Simulation summary

Formula & System & Method & Remark & Result \\
\hline
GaN in the flat-layer P6_3/mmc-type hexagonal structure (planarity imposed), with Mg on 25% and Ti on 25% of cation sites & stress-free, Ga$_{24}$Mg$_{12}$Ti$_{12}$N$_{48}$ SQS supercell, one configuration & PBEsol & the same calculation in HSE06 missed its lab check & computed bandgap (counting any defect levels) 0.97 eV \\
initially bare GaN(10$\bar{1}$0), after replacing 4.1 N per nm² by 3 Cl each & 0.99 nm² surface cell & r²SCAN+rVV10 & a rebuilt layer, which a real surface needn't reach & number of severed backbonds in the slab cell 2 \\
H_i in a-In-Ga-Zn-O (In:Ga:Zn = 4:1:1) & charge state -1, hydroxyl group, O–In bonds 2.14 and 2.27 Å, O–Zn bond 2.21 Å, nearest H···O contact 1.89 Å & r2SCAN & a learned potential made the glass; this method's wavenumbers just missed their lab check & calculated harmonic O-H stretch frequency 3330 1/cm; oxygen–hydrogen bond length 0.984 Å; net atomic charge of H from Bader analysis 0.58 e \\
pseudomorphic Au overlayer on V(100) & - & PBEsol & the same calculation in r2SCAN+rVV10 missed its lab check on wetting & formation energy per atom of monolayer 1 relative to the unstrained bulk metal (negative = wetting) -0.97 eV; formation energy per atom of monolayer 2 relative to the unstrained bulk metal -0.08 eV; formation energy per atom of monolayer 3 relative to the unstrained bulk metal 0.06 eV; first-monolayer wetting energy per unit area relative to the bulk metal (negative = wetting) -1.77 J/m2; mean adatom binding energy in the first ML, gas-phase atom reference (positive = bound) 4.70 eV; energy per atom to bury the first monolayer beneath the top substrate layer 1.35 eV \\